First-principles data

Crystal & Space group & Case & Theory & Remark & Result \\
\hline
Pu5Si3 & I4/mcm & - & BLYP+SOC & - & density of states N(E) averaged over approximately E$_{F}$ ± 0.4 eV 2.636 states/eV per atom; maximum spin magnetic moment on a single atom 4.721 μB; magnitude of the largest atomic orbital magnetic moment 2.238 μB \\
monoclinic TiMo$_{4}$STe$_{9}$ & Cm & - & GAM & doubtful: it includes the strain energy of another functional's geometry & formation energy from the elements 0.0 eV/atom \\
Cd2WNbN4 & P-6m2 & - & RPA@PBEsol & doubtful: it includes the strain energy of another functional's geometry & formation energy from the elements -0.2 eV/atom \\
In2Se3S2 & Cm & - & PBEsol & - & electron band mass 0.22 m0 \\
tetragonal Al$_{2}$In$_{3}$Sc$_{2}$N$_{7}$ & I4mm & - & r2SCAN & - & electron band mass 0.30 m0 \\
cubic Mg$_{2}$FeH$_{6}$ (dimagnesium iron hexahydride) & Fm$\bar{3}$m & - & r2SCAN & - & median photon energy hν for optical transitions 7.499 eV \\
triclinic B$_{5}$P$_{2}$AsSb$_{2}$ & P1 & P1-type order, 44% pairs of dissimilar atoms & HSE06 & - & average volume per atom 14 Å³/atom \\
2H-VS2 & P63/mmc & +3.6% shear strain between [1-100] and [0001] & rev-vdW-DF2 & - & density of states N(E) averaged over approximately E$_{F}$ ± 0.2 eV 0.567 states/eV per atom; electron spin polarization in an energy window around E$_{F}$ -34.89 %; maximum spin magnetic moment on a single atom 0.697 μB; energy relative to the unstrained structure 0.717 meV per atom; shearing stress 0.349 GPa \\